DFT results

Crystal; Symmetry; Functional; States at the Fermi level [per eV per atom]
Ge2LaMgNi; P4/nmm, no. 129; r²SCAN; 0.34
CaNi2Zn9; I41/amd; r²SCAN; 0.57
Cu2In4Sr; Pnma, no. 62; r²SCAN; 0.31
Fe3O16P4; P2_1/c, no. 14; r2SCAN+U; 0.23
NiRu3P2; Pmc21; r²SCAN; 0.77
CoRhSc2; P4/mmm, no. 123; r²SCAN; 0.32
Sc3Zr13; Amm2, no. 38; r²SCAN; 1.50
La2MnNi3Sb4; P-4m2, no. 115; r²SCAN; 0.35
CoNiRuW; Pmmm, no. 47; r²SCAN; 0.50
Ni12SiSn3; P4/mmm, no. 123; r²SCAN; 0.39
BaCu2LaSi2; P-3m1, no. 164; r²SCAN; 0.34
Ag3Au2In2; C2/m, no. 12; r²SCAN; 0.27
As2NaSn2; R-3m, no. 166; r2SCAN+rVV10; 0.30
Au5Ca4Cu2; P2/m, no. 10; r²SCAN; 0.32
Au2Ca5; C2/c, no. 15; r²SCAN; 0.76
BaGaRh; P2_13, no. 198; r²SCAN; 0.58
AlGaPdSr; R3m, no. 160; r²SCAN; 0.52
Ba2Cu3Ge4In; P-4m2, no. 115; r²SCAN; 0.34
Ni4PtAl; C2/m; r²SCAN; 0.90
CaRuSr; C2/m, no. 12; r2SCAN+rVV10; 0.76
Co2Hf2Sn; P4/mbm, no. 127; r²SCAN; 0.24
NiO4Pt; Cmmm, no. 65; r2SCAN+U; 0.11
Y7Pt2Bi2; Imm2; r²SCAN; 0.73
CrNi2Rh5; I4/mmm, no. 139; r²SCAN; 1.01
B2CLa2Ru2; C2/m, no. 12; r²SCAN; 0.45
MnSnZr; P6_3/mmc, no. 194; r²SCAN; 0.70
FeLa3; P-1, no. 2; r²SCAN; 0.81
Sn3Yb; Pm-3m, no. 221; r²SCAN; 0.30
Al4FeRh3; P4/mmm, no. 123; r²SCAN; 0.15
CoCrGa2Ir2Ti2; P-4m2, no. 115; r²SCAN; 0.15
InPtSc; P-62m, no. 189; r²SCAN; 0.75
Fe2NiTi3; P4/mmm, no. 123; r²SCAN; 0.62